First-principles data

monoclinic gallium(III) oxide, Mg substitutional on Ga adjacent to an In substitutional on Ga (MgGa–InGa), charge +1, spin 1, on the Ga site with 6 O at a mean 2.00 Å and the Ga site with 6 O at a mean 2.00 Å, about C1 symmetry, nucleus: Ga with 6 O at 1.93 to 2.10 Å, 4.93 Å from the atom with the most spin by r2SCAN on HSE06 geometries (remark: the isotropic part lacks core polarization; in a test radical the isotropic part was over 25% off the all-electron value) => isotropic hyperfine parameter a(⁶⁹Ga) -21.3 MHz, ⁶⁹Ga anisotropic hyperfine parameter b (A∥ = a + 2b) 0.29 MHz
GaN (gallium(III) nitride), Li interstitial defect adjacent to a Mn substitutional on Ga (Li_i–Mn_Ga), charge 0, spin 5/2, about Cs symmetry, nucleus: Ga with 4 N at 1.91 to 1.97 Å, 3.04 Å from the atom with the most spin by r2SCAN on HSE06 geometries (remark: the isotropic part lacks core polarization; in a test radical the isotropic part was over 25% off the all-electron value) => isotropic hyperfine parameter a(⁶⁹Ga) 9.83 MHz, ⁶⁹Ga anisotropic hyperfine parameter b (A∥ = a + 2b) 0.72 MHz
GaAs (gallium(III) arsenide), Te substitutional on As adjacent to an O substitutional on As (TeAs–OAs), charge +1, spin 1/2, about C1 symmetry, nucleus: Ga with 3 As at 2.46 Å, with the most spin by HSE06 (remark: this charge is never the stable one; the isotropic part lacks core polarization) => isotropic hyperfine parameter a(⁶⁹Ga) 1653 MHz, ⁶⁹Ga anisotropic hyperfine parameter b (A∥ = a + 2b) 74.7 MHz
GaP (gallium(III) phosphide), antisite Ga on the P sublattice (GaP), charge -1, spin 1/2, about Cs symmetry, nucleus: Ga with 1 Ga at 2.35 Å and 3 P at 2.37 to 2.38 Å, 2.35 Å from the atom with the most spin by DD-PBE0 on HSE06 geometries (remark: the isotropic part lacks core polarization) => isotropic hyperfine parameter a(⁶⁹Ga) -53.9 MHz, ⁶⁹Ga anisotropic hyperfine parameter b (A∥ = a + 2b) -0.39 MHz
InGaZnO4 (IGZO) (P2/m), N substitutional on O adjacent to a N substitutional on O (NO–NO), Ga and Zn ordered in rows, charge +1, spin 1/2, on the O site with 2 Ga and 2 Zn at a mean 1.99 Å and the O site with 2 Ga and 2 Zn at a mean 1.99 Å, about C2h symmetry, nucleus: Ga with 3 O at 1.80 to 1.87 Å and 1 N at 1.85 Å, 1.85 Å from the atom with the most spin, mean of 2 alike by HSE06 (remark: the isotropic part lacks core polarization) => isotropic hyperfine parameter a(⁶⁹Ga) -58.2 MHz, ⁶⁹Ga anisotropic hyperfine parameter b (A∥ = a + 2b) 2.02 MHz